Q: What does PET-OMat-S+D3(BJ) (machine-learned potential) give for AgCuIn2Te4 (space group I-42m)?
A: The elastic stiffness c44 is 21.97 GPa, the Poisson's ratio (Hill) is 0.353, the v_L (polycrystal) is 3.306 km s⁻¹, the polycrystalline transverse sound velocity is 1.574 km s⁻¹ and the Debye temperature derived from elastic moduli is 166.8 K.

Task: estimate the PET-MAD-S 1.6 (machine-learned potential) result for AlBP2 (space group R3m) (on the lattice of AlBAs2).
Answer: elastic stiffness c44 59.22 GPa, Poisson's ratio (Hill) 0.121, v_L (polycrystal) 7.988 km s⁻¹, polycrystalline transverse sound velocity 5.244 km s⁻¹ and Debye temperature derived from elastic moduli 650.3 K

Task: estimate the EAM (force field) result for intermetallic CoPt2Ni5 (space group I4/mmm).
Answer: elastic stiffness c44 95.98 GPa, Poisson's ratio (Hill) 0.353, v_L (polycrystal) 4.461 km s⁻¹, polycrystalline transverse sound velocity 2.124 km s⁻¹ and Debye temperature derived from elastic moduli 313.6 K

Q: What does MACE-MPA-0 (machine-learned potential) give for AlTaN2O (space group P4mm) (at 10 GPa) (remark: doubtful: it relaxed to a cell whose proportions differ from the given one's by over 8%)?
A: The elastic stiffness c44 is 56.86 GPa, the Poisson's ratio (Hill) is 0.304, the v_L (polycrystal) is 6.875 km s⁻¹, the polycrystalline transverse sound velocity is 3.651 km s⁻¹ and the Debye temperature derived from elastic moduli is 523.5 K.

Task: estimate the SevenNet-l3i5 (machine-learned potential) result for TiNb5Al2 (space group P-4m2).
Answer: elastic stiffness c44 49.00 GPa, Poisson's ratio (Hill) 0.337, v_L (polycrystal) 5.640 km s⁻¹, polycrystalline transverse sound velocity 2.799 km s⁻¹ and Debye temperature derived from elastic moduli 360.1 K

Q: What does SevenNet-0 (machine-learned potential) give for ZrFeSb (space group P63mc)?
A: The elastic stiffness c44 is 44.34 GPa, the Poisson's ratio (Hill) is 0.372, the v_L (polycrystal) is 4.541 km s⁻¹, the polycrystalline transverse sound velocity is 2.049 km s⁻¹ and the Debye temperature derived from elastic moduli is 260.2 K.

Q: What does SevenNet-l3i5 (machine-learned potential) give for intermetallic Sc5Ag4In (space group P4/mmm)?
A: The elastic stiffness c44 is 29.13 GPa, the Poisson's ratio (Hill) is 0.374, the v_L (polycrystal) is 3.908 km s⁻¹, the polycrystalline transverse sound velocity is 1.755 km s⁻¹ and the Debye temperature derived from elastic moduli is 213.8 K.

Q: What does hybrid DFT (HSE06) give for intermetallic MnZn (space group P4/mmm) (on the lattice of MnAl)?
A: The elastic stiffness c44 is 78.55 GPa and the largest atomic spin magnetic moment is 4.241 μB.
In the lab, unstrained Mn0.50Zn0.50 (alloy, β1, CsCl type, Pm-3m) shows an ordered moment of 3.4 μB (for Mn, canted, total Mn moment, neutron diffraction).

Q: What does MACE-MPA-0 (machine-learned potential) give for V2CrB6 (vanadium chromium boride) (space group P6/mmm)?
A: The elastic stiffness c44 is 223.0 GPa, the Poisson's ratio (Hill) is 0.198, the v_L (polycrystal) is 10.95 km s⁻¹, the polycrystalline transverse sound velocity is 6.720 km s⁻¹ and the Debye temperature derived from elastic moduli is 1119 K.

Task: estimate the PET-MAD-S 1.6 (machine-learned potential) result for ZnAl2SnN4 (zinc aluminum tin nitride) (space group I-42m).
Answer: elastic stiffness c44 146.6 GPa, Poisson's ratio (Hill) 0.262, v_L (polycrystal) 7.755 km s⁻¹, polycrystalline transverse sound velocity 4.403 km s⁻¹ and Debye temperature derived from elastic moduli 639.4 K

Q: What does PET-OMAD-S (machine-learned potential) give for HfSiC2 (space group P63mc)?
A: The elastic stiffness c44 is 34.95 GPa, the Poisson's ratio (Hill) is 0.345, the v_L (polycrystal) is 5.782 km s⁻¹, the polycrystalline transverse sound velocity is 2.814 km s⁻¹ and the Debye temperature derived from elastic moduli is 399.9 K.

Q: What does PET-OMat-S (machine-learned potential) give for LaPt5As (space group P4/mmm)?
A: The elastic stiffness c44 is 27.78 GPa, the Poisson's ratio (Hill) is 0.391, the v_L (polycrystal) is 3.583 km s⁻¹, the polycrystalline transverse sound velocity is 1.513 km s⁻¹ and the Debye temperature derived from elastic moduli is 193.4 K.

Q: What does PET-OMat-S (machine-learned potential) give for TaGeAs (space group P4/nmm)?
A: The elastic stiffness c44 is 77.33 GPa, the Poisson's ratio (Hill) is 0.258, the v_L (polycrystal) is 4.873 km s⁻¹, the polycrystalline transverse sound velocity is 2.781 km s⁻¹ and the Debye temperature derived from elastic moduli is 355.9 K.

Q: What does PET-OMat-S (machine-learned potential) give for Pt2NiGe3 (platinum nickel germanide) (space group R3m)?
A: The elastic stiffness c44 is 7.20 GPa, the Poisson's ratio (Hill) is 0.469, the v_L (polycrystal) is 3.528 km s⁻¹, the polycrystalline transverse sound velocity is 0.848 km s⁻¹ and the Debye temperature derived from elastic moduli is 111.1 K.

Task: estimate the PET-OMat-S (machine-learned potential) result for intermetallic Ti3Ru2Al (space group P4/mmm).
Answer: elastic stiffness c44 82.22 GPa, Poisson's ratio (Hill) 0.313, v_L (polycrystal) 6.125 km s⁻¹, polycrystalline transverse sound velocity 3.194 km s⁻¹ and Debye temperature derived from elastic moduli 430.7 K

Q: What does PET-OMat-S (machine-learned potential) give for Au2CuGe4 (gold copper germanide) (space group R-3m)?
A: The elastic stiffness c44 is 12.59 GPa, the Poisson's ratio (Hill) is 0.413, the v_L (polycrystal) is 3.471 km s⁻¹, the polycrystalline transverse sound velocity is 1.333 km s⁻¹ and the Debye temperature derived from elastic moduli is 167.9 K.

Q: What does MACE-MPA-0 (machine-learned potential) give for Cr6Al2O (chromium aluminum oxide) (space group P-3m1) (remark: doubtful: it relaxed to a cell whose proportions differ from the given one's by over 8%)?
A: The elastic stiffness c44 is 75.76 GPa, the Poisson's ratio (Hill) is 0.282, the v_L (polycrystal) is 5.509 km s⁻¹, the polycrystalline transverse sound velocity is 3.035 km s⁻¹ and the Debye temperature derived from elastic moduli is 395.1 K.

Q: What does DFT (LDA) give for IrSF (space group P3m1) (remark: doubtful: it relaxed to a cell whose proportions differ from the given one's by over 8%)?
A: The elastic stiffness c44 is 35.55 GPa and the Poisson's ratio (Hill) is 0.273.

Q: What does SevenNet-0 (machine-learned potential) give for Rb2SrF2I2 (space group I4/mmm) (on the lattice of Rb2CaF2I2)?
A: The elastic stiffness c44 is 5.89 GPa, the Poisson's ratio (Hill) is 0.290, the v_L (polycrystal) is 3.003 km s⁻¹, the polycrystalline transverse sound velocity is 1.635 km s⁻¹ and the Debye temperature derived from elastic moduli is 171.6 K.

Task: estimate the MACE-MPA-0 (machine-learned potential) result for RbNa2AgO2 (rubidium sodium silver oxide) (space group I4/mmm).
Answer: elastic stiffness c44 2.43 GPa and Poisson's ratio (Hill) 0.376

Q: What does PET-MAD-S 1.6 (machine-learned potential) give for intermetallic Sr5Ga5Pb (space group P-6m2)?
A: The elastic stiffness c44 is 24.51 GPa, the Poisson's ratio (Hill) is 0.236, the v_L (polycrystal) is 3.579 km s⁻¹, the polycrystalline transverse sound velocity is 2.103 km s⁻¹ and the Debye temperature derived from elastic moduli is 228.9 K.

Q: What does PET-OMat-S (machine-learned potential) give for Nb4LiAlC2 (niobium lithium aluminum carbide) (space group P-6m2)?
A: The elastic stiffness c44 is 33.64 GPa, the Poisson's ratio (Hill) is 0.241, the v_L (polycrystal) is 5.275 km s⁻¹, the polycrystalline transverse sound velocity is 3.083 km s⁻¹ and the Debye temperature derived from elastic moduli is 409.2 K.

Q: What does PET-OMat-S (machine-learned potential) give for intermetallic TiPt6Sn (space group P4/mmm)?
A: The elastic stiffness c44 is 76.64 GPa, the Poisson's ratio (Hill) is 0.340, the v_L (polycrystal) is 4.228 km s⁻¹, the polycrystalline transverse sound velocity is 2.082 km s⁻¹ and the Debye temperature derived from elastic moduli is 275.9 K.

Task: estimate the PET-OMat-S (machine-learned potential) result for SrCoSn2Ge (strontium cobalt tin germanide) (space group I4mm).
Answer: elastic stiffness c44 28.13 GPa, Poisson's ratio (Hill) 0.288, v_L (polycrystal) 3.990 km s⁻¹, polycrystalline transverse sound velocity 2.177 km s⁻¹ and Debye temperature derived from elastic moduli 254.2 K